Computed values

Calculations on triclinic Mn2Te5V (space group P-1) with r²SCAN+rVV10 yield a formation energy per atom of -0.5 eV atom⁻¹.
Experiment gives AlO4P (phase not stated) a formation enthalpy of -1733.8 kJ/mol (single crystal, 298 K). With r²SCAN+rVV10, we obtain for AlO4P-34 (space group R-3) a formation energy per atom of -2.8 eV atom⁻¹.